Task: estimate the one-shot HSE06 on r2SCAN+rVV10 orbitals and geometries result for a T-phase (P42/nmc) ZrO₂ (101) film with 3 layers of metal ions and vacuum on both sides (indexed on a 3.6 × 3.6 × 5.2 Å cell, with 4 × (O replaced by 2 F) on each face per 45 Å² cell) (remark: not checked against measurements; it may have no barrier to the lower form; only metastable; the k-mesh can miss a band edge).
Answer: electron affinity measured from the bulk E_C to the mean of the two surface vacuum levels 5.21 eV

Task: estimate the r2SCAN+rVV10 result for a free-standing (001) film of 6 cation layers cut from tetragonal (P42/nmc) Hf0.5Zr0.5O2 (indexed on a 3.6 × 3.6 × 5.2 Å cell, Hf and Zr in alternate planes, with 2 H2O taken up on each face per 26 Å² cell) (remark: not checked against measurements; it may have no barrier to the lower form; sensitive to the arrangement of H; only metastable; the k-mesh can miss a band edge).
Answer: electron affinity measured from the bulk E_C to the mean of the two surface vacuum levels 1.79 eV